With r2SCAN meta-GGA, we obtain for Y2In3Si2 (C2/m) a σ_abs/V for a small spherical nanoparticle in water at λ = 400–700 nm of 12 μm²/μm³ and a σ_abs/V for a small spherical nanoparticle in water at λ = 700–1350 nm of 3.9 μm²/μm³.

With r2SCAN meta-GGA, we obtain for YRhAg (P63/mmc) a σ_abs/V for a small spherical nanoparticle in water at λ = 400–700 nm of 15 μm²/μm³ and a σ_abs/V for a small spherical nanoparticle in water at λ = 700–1350 nm of 6.4 μm²/μm³.

Calculations on UB2C (R-3m) with r2SCAN meta-GGA yield a σ_abs/V for a small spherical nanoparticle in water at λ = 400–700 nm of 15 μm²/μm³ and a σ_abs/V for a small spherical nanoparticle in water at λ = 700–1350 nm of 5.4 μm²/μm³.

Calculations on La3Zn11 (Immm) with r2SCAN meta-GGA yield a σ_abs/V for a small spherical nanoparticle in water at λ = 400–700 nm of 14 μm²/μm³ and a σ_abs/V for a small spherical nanoparticle in water at λ = 700–1350 nm of 4.3 μm²/μm³.

With r²SCAN+rVV10, we obtain for Sr2Pt4InBi3 (P-4m2) a σ_abs/V for a small spherical nanoparticle in water at λ = 400–700 nm of 23 μm²/μm³ and a σ_abs/V for a small spherical nanoparticle in water at λ = 700–1350 nm of 6.8 μm²/μm³.

With r2SCAN meta-GGA, we obtain for Ba2Cu3Si5 (Ibam) a σ_abs/V for a small spherical nanoparticle in water at λ = 400–700 nm of 14 μm²/μm³ and a σ_abs/V for a small spherical nanoparticle in water at λ = 700–1350 nm of 6.6 μm²/μm³.

With r2SCAN meta-GGA, we obtain for Y6CSe2S3 (C2/m) a σ_abs/V for a small spherical nanoparticle in water at λ = 400–700 nm of 30 μm²/μm³ and a σ_abs/V for a small spherical nanoparticle in water at λ = 700–1350 nm of 12 μm²/μm³.

With r2SCAN meta-GGA, we obtain for Nb2V2C3 (C2/m) a σ_abs/V for a small spherical nanoparticle in water at λ = 400–700 nm of 13 μm²/μm³ and a σ_abs/V for a small spherical nanoparticle in water at λ = 700–1350 nm of 4.9 μm²/μm³.

Calculations on Ni5GaP2 (Immm) with r2SCAN meta-GGA yield a σ_abs/V for a small spherical nanoparticle in water at λ = 400–700 nm of 23 μm²/μm³ and a σ_abs/V for a small spherical nanoparticle in water at λ = 700–1350 nm of 4.7 μm²/μm³.

Calculations on Ca2Pd3P (R-3m) with r2SCAN meta-GGA yield a σ_abs/V for a small spherical nanoparticle in water at λ = 400–700 nm of 27 μm²/μm³ and a σ_abs/V for a small spherical nanoparticle in water at λ = 700–1350 nm of 6.1 μm²/μm³.

With r²SCAN+rVV10, we obtain for Sn3GeTe4 (P4/mmm) a σ_abs/V for a small spherical nanoparticle in water at λ = 400–700 nm of 7.4 μm²/μm³ and a σ_abs/V for a small spherical nanoparticle in water at λ = 700–1350 nm of 1.5 μm²/μm³.

Calculations on Ca3Au8In (R3m) with r2SCAN meta-GGA yield a σ_abs/V for a small spherical nanoparticle in water at λ = 400–700 nm of 25 μm²/μm³ and a σ_abs/V for a small spherical nanoparticle in water at λ = 700–1350 nm of 3.9 μm²/μm³.

Calculations on La2PbSb (Cmcm) with r²SCAN+rVV10 yield a σ_abs/V for a small spherical nanoparticle in water at λ = 400–700 nm of 13 μm²/μm³ and a σ_abs/V for a small spherical nanoparticle in water at λ = 700–1350 nm of 5.5 μm²/μm³.

Calculations on CaLaAl (R-3m) with r2SCAN meta-GGA yield a σ_abs/V for a small spherical nanoparticle in water at λ = 400–700 nm of 17 μm²/μm³ and a σ_abs/V for a small spherical nanoparticle in water at λ = 700–1350 nm of 3.9 μm²/μm³.

With r2SCAN meta-GGA, we obtain for LaPtAl (Pbcm) a σ_abs/V for a small spherical nanoparticle in water at λ = 400–700 nm of 18 μm²/μm³ and a σ_abs/V for a small spherical nanoparticle in water at λ = 700–1350 nm of 5.0 μm²/μm³.

With r2SCAN meta-GGA, we obtain for Ca4YAg5 (P4/mmm) a σ_abs/V for a small spherical nanoparticle in water at λ = 400–700 nm of 46 μm²/μm³ and a σ_abs/V for a small spherical nanoparticle in water at λ = 700–1350 nm of 7.4 μm²/μm³.

Calculations on Mg3Ga4Al (Pmma) with r2SCAN meta-GGA yield a σ_abs/V for a small spherical nanoparticle in water at λ = 400–700 nm of 5.6 μm²/μm³ and a σ_abs/V for a small spherical nanoparticle in water at λ = 700–1350 nm of 1.1 μm²/μm³.

Calculations on BaNi3Sb2 (C2/m) with r2SCAN meta-GGA yield a σ_abs/V for a small spherical nanoparticle in water at λ = 400–700 nm of 22 μm²/μm³ and a σ_abs/V for a small spherical nanoparticle in water at λ = 700–1350 nm of 9.0 μm²/μm³.

Calculations on LaNi2Ga2 (I4/mmm) with r2SCAN meta-GGA yield a σ_abs/V for a small spherical nanoparticle in water at λ = 400–700 nm of 20 μm²/μm³ and a σ_abs/V for a small spherical nanoparticle in water at λ = 700–1350 nm of 5.6 μm²/μm³.

With r2SCAN meta-GGA, we obtain for RuIrZn (I4mm) a σ_abs/V for a small spherical nanoparticle in water at λ = 400–700 nm of 8.4 μm²/μm³ and a σ_abs/V for a small spherical nanoparticle in water at λ = 700–1350 nm of 3.5 μm²/μm³.

With r2SCAN meta-GGA, we obtain for Hf4InSn (Cmmm) a σ_abs/V for a small spherical nanoparticle in water at λ = 400–700 nm of 12 μm²/μm³ and a σ_abs/V for a small spherical nanoparticle in water at λ = 700–1350 nm of 3.8 μm²/μm³.

Calculations on MgRuP (Pnma) with r2SCAN meta-GGA yield a σ_abs/V for a small spherical nanoparticle in water at λ = 400–700 nm of 12 μm²/μm³ and a σ_abs/V for a small spherical nanoparticle in water at λ = 700–1350 nm of 5.7 μm²/μm³.

With r2SCAN meta-GGA, we obtain for LaCo4 (I4/mmm) a σ_abs/V for a small spherical nanoparticle in water at λ = 400–700 nm of 16 μm²/μm³ and a σ_abs/V for a small spherical nanoparticle in water at λ = 700–1350 nm of 4.7 μm²/μm³.

With r²SCAN+rVV10, we obtain for Ba2CaPd4Sb3 (P-4m2) a σ_abs/V for a small spherical nanoparticle in water at λ = 400–700 nm of 19 μm²/μm³ and a σ_abs/V for a small spherical nanoparticle in water at λ = 700–1350 nm of 8.0 μm²/μm³.